DFT results

monoclinic sodium tetrafluoroaluminate (NaAlF<sub>4</sub>) in C2 was studied in PBEsol, where its ε<sub>∞</sub> equals 1.78, its frequency of the lowest Γ-point optical mode equals 59 cm-1, its highest zone-centre vibrational frequency including the LO shift equals 758 cm-1 and its reciprocal effective permittivity for polarons (1/ε∞ − 1/ε0) equals 0.370.
Within r2SCAN, spinel S<sub>4</sub>Sc<sub>2</sub>Zn is found to have an ε<sub>∞</sub> of 6.84.
monoclinic Ca<sub>2</sub>N<sub>3</sub>NaSi in C2/m was studied in r2SCAN, where its ε<sub>∞</sub> equals 4.63, its frequency of the lowest Γ-point optical mode equals 119 cm-1, its highest zone-centre vibrational frequency including the LO shift equals 921 cm-1 and its mean infrared-active phonon frequency equals 202 cm-1.
Within r2SCAN, monoclinic AlNbO4 in C2/m is found to have an ε<sub>∞</sub> of 3.90, a minimum optical vibrational frequency of 125 cm-1, a highest zone-centre vibrational frequency including the LO shift of 1041 cm-1 and a reciprocal effective permittivity for polarons (1/ε∞ − 1/ε0) of 0.176.
Within r2SCAN, orthorhombic lithium tetrafluoroaluminate (LiAlF<sub>4</sub>) in Cccm is found to have an ε<sub>∞</sub> of 1.78.
Within r2SCAN, tetragonal yttrium orthovanadate (YVO<sub>4</sub>) in I4<sub>1</sub>/amd is found to have an ε<sub>∞</sub> of 3.98.
Within r2SCAN, anti-Ruddlesden–Popper As<sub>2</sub>Ba<sub>4</sub>O is found to have an ε<sub>∞</sub> of 7.67.
Within r2SCAN, monoclinic potassium iodate (KIO<sub>3</sub>) in Pc is found to have an ε<sub>∞</sub> of 3.23, a frequency of the lowest Γ-point optical mode of 42 cm-1, a highest zone-centre vibrational frequency including the LO shift of 814 cm-1 and a mean infrared-active phonon frequency of 81 cm-1.
Within r2SCAN, rhombohedral KLi<sub>5</sub>Sb<sub>2</sub> in R-3m is found to have an ε<sub>∞</sub> of 7.32, a frequency of the lowest Γ-point optical mode of 59 cm-1, a highest zone-centre vibrational frequency including the LO shift of 427 cm-1 and a mean infrared-active phonon frequency of 117 cm-1.
tetragonal B<sub>2</sub>Se<sub>4</sub>Te in I4/m was studied in r2SCAN, where its ε<sub>∞</sub> equals 9.81.
Within r2SCAN, Li3AlF6 in C2/m is found to have an ε<sub>∞</sub> of 1.92, a minimum optical vibrational frequency of -187 cm-1 and a highest zone-centre vibrational frequency including the LO shift of 748 cm-1.
Within r2SCAN, hexagonal FrLaO<sub>2</sub> in P6<sub>3</sub>/mmc is found to have an ε<sub>∞</sub> of 4.04, a minimum optical vibrational frequency of 31 cm-1 and a phonon ω<sub>max</sub> of 432 cm-1.